Calculated properties

At the r2SCAN+rVV10 level, an orthorhombic (Pca2_1) Hf<sub>0.5</sub>Zr<sub>0.5</sub>O<sub>2</sub>(001) ferroelectric capacitor with Ti-terminated TiN(111) electrodes at zero bias (8 cation planes thick, ordered alloy, rock-salt TiN strained to fit the film, abrupt single-domain model, polarization counted from cubic fluorite, with 1/2 O removed and 1/2 N added for each outermost cation at its top interface, polarized toward the top interface, at the interface that the polarization points toward) (remark: not checked against measurements; the film became distorted at an interface; the film reconstructed here) shows an area-normalised count of contacts from film oxygen to electrode titanium of 11.4 per nm², a d<sub>min</sub>(O_film–Ti_electrode) of 2.04 Å, an average contact length d<sub>avg</sub> from oxygen in the film to titanium in the electrode of 2.10 Å, an area-normalised count of contacts from film nitrogen to electrode titanium of 11.4 per nm², a d<sub>min</sub>(N_film–Ti_electrode) of 2.05 Å and an average contact length d<sub>avg</sub> from nitrogen in the film to titanium in the electrode of 2.15 Å. According to r2SCAN+rVV10, a shorted capacitor of wurtzite Al0.67Sc0.33N (0001) between Ti-ended TiN(111) electrodes (8 cation planes thick, ordered alloy with zigzag chains of the rarer cation, rock-salt TiN strained to fit the film, single domain, with 1/3 O added for each outermost cation at its top interface, polarized toward the top interface, at the interface that the polarization points toward) (remark: not checked against measurements; the electrode is strained by up to 5.6%) has an area-normalised count of contacts from film oxygen to electrode titanium of 10.9 per nm², a d<sub>min</sub>(O_film–Ti_electrode) of 2.01 Å, an average contact length d<sub>avg</sub> from oxygen in the film to titanium in the electrode of 2.02 Å, an area-normalised count of contacts from film scandium to electrode titanium of 10.9 per nm², a d<sub>min</sub>(Sc_film–Ti_electrode) of 3.01 Å and an average contact length d<sub>avg</sub> from scandium in the film to titanium in the electrode of 3.64 Å.